formula & space group & system & theory & remark & relaxed ΔW_sep per Mn atom (bulk-to-surface E_seg, negative if embrittling) [eV] & relative shift of the relaxed separation work from the pure-crystal value [%] & energy per unit cross-sectional area to cleave into two relaxed surfaces [J m⁻²] \\
\hline
cubic CoSi2 & Fm-3m, #225 & (111) cleavage through a layer of substitutional Mn on Co sites, fluorite lattice, Mn sheet at 2.05 per nm² = 1 per 4 2D primitive cells, neutral cell, interplanar spacing at the cut 1.53 Å, Si termination on both cleaved faces & RPBE on rescaled r2SCAN geometries & not checked against measurements & -0.14 & -1.8 & 2.58 \\